Simulation summary

PET-OMAD-S (machine-learned potential) predicts that Sn4GeS3Te2 (space group R3m) has a frequency of the lowest Γ-point optical mode (negative values denote imaginary frequencies) of -71.23 cm^-1.